DFT results

| compound | space group | case | theory | calculated band gap Eg [eV] |
|---|---|---|---|---|
| AuAgSb | F-43m | (110)-oriented surface, 18.2 Å thick layer | GGA-PBEsol | 0.00 |
| Y2Ge3N4O3 | - | (100)-cut slab, slab thickness of about 8 Å, indexed in the ordered cell, N atoms nearest the surface replaced with P | HSE06 hybrid DFT | 0.73 |